{"compound": "sinoite (disilicon dinitride oxide)", "system": "vacant N site, most stable configuration of each charge state", "method": "r²SCAN", "remark": "not checked against measurements", "lowest principal value of the elastic dipole (positive if it expands the crystal) (charge -1, Fermi level at the valence band top) [eV]": -13.7, "middle principal value of the elastic dipole (positive if it expands the crystal) (charge -1, Fermi level at the valence band top) [eV]": 3.7, "highest principal value of the elastic dipole (positive if it expands the crystal) (charge -1, Fermi level at the valence band top) [eV]": 8.7}
{"compound": "rutile GeO2", "space_group": "P42/mnm", "system": "F on O's site next to a vacancy of Ge, in its lowest form at each charge", "method": "r²SCAN", "remark": "not checked against measurements", "lowest principal value of the elastic dipole (positive if it expands the crystal) (charge -3, Fermi level at the valence band top) [eV]": 4.8, "middle principal value of the elastic dipole (positive if it expands the crystal) (charge -3, Fermi level at the valence band top) [eV]": 13.1, "highest principal value of the elastic dipole (positive if it expands the crystal) (charge -3, Fermi level at the valence band top) [eV]": 13.2}
{"compound": "3C-SiC", "space_group": "F-43m", "system": "O on C's site next to a vacancy of C, in its lowest form at each charge", "method": "HSE", "remark": "not checked against measurements", "lowest principal value of the elastic dipole (positive if it expands the crystal) (charge +1, Fermi level at the valence band top) [eV]": -26.2, "middle principal value of the elastic dipole (positive if it expands the crystal) (charge +1, Fermi level at the valence band top) [eV]": -2.0, "highest principal value of the elastic dipole (positive if it expands the crystal) (charge +1, Fermi level at the valence band top) [eV]": 17.2}
{"compound": "bixbyite In2O3", "space_group": "Ia-3", "system": "Si on In's site next to interstitial O, in its lowest form at each charge", "method": "DD-r²SCAN", "remark": "not checked against measurements", "lowest principal value of the elastic dipole (positive if it expands the crystal) (charge +1, Fermi level at the valence band top) [eV]": -8.6, "middle principal value of the elastic dipole (positive if it expands the crystal) (charge +1, Fermi level at the valence band top) [eV]": -5.7, "highest principal value of the elastic dipole (positive if it expands the crystal) (charge +1, Fermi level at the valence band top) [eV]": 0.7}